{"formula": "GeSiTe3(10-13) surface", "sg": "No. 162", "xc": "r2SCAN+D4", "workfunction [eV]": 4.9}
{"formula": "Zr5GaSn3", "sg": "P63/mcm", "case": "(11-22) surface", "xc": "DFT (r2SCAN)", "workfunction [eV]": 4.0}
{"formula": "Nb3Ga2(100) surface", "sg": "No. 127", "xc": "DFT (r2SCAN)", "workfunction [eV]": 4.0}
{"formula": "LiPd(11-23) surface", "sg": "No. 187", "xc": "DFT (r2SCAN)", "workfunction [eV]": 3.3}
{"formula": "LaGdO2", "sg": "R-3m", "case": "(10-17) surface", "xc": "DFT (r2SCAN)", "workfunction [eV]": 2.6}
{"formula": "Fe5Pd(031) surface", "sg": "No. 65", "xc": "DFT (r2SCAN)", "workfunction [eV]": 3.9}
{"formula": "OsSb", "sg": "P63/mmc", "case": "(21-30) surface", "xc": "DFT (r2SCAN)", "workfunction [eV]": 4.9}
{"formula": "LiSc2Os(331) surface", "sg": "No. 225", "xc": "r2SCAN+rVV10", "workfunction [eV]": 3.4}